First-principles data

According to r2SCAN, TiTaMoRh (space group F-43m) (remark: metallic, and in good metals electrons carry most of the heat) has a Pugh's ratio B/G of 2.18, a longitudinal speed of sound of 5.68 km/s, a transverse sound velocity of 3.03 km/s, a Debye sound velocity vD of 3.39 km/s, a characteristic Debye temperature Θ of 403 K and a glass limit of κ_lat of 1.0 W/m-K.